DFT results

We ran LDA on GeBi$_2$Te$_4$ in R3m and found that its formation energy is -0.1 eV/atom. Experiment gives GeBi2Te4 (R-3m) a formation enthalpy of -114 kJ/mol, or -0.169 eV/atom.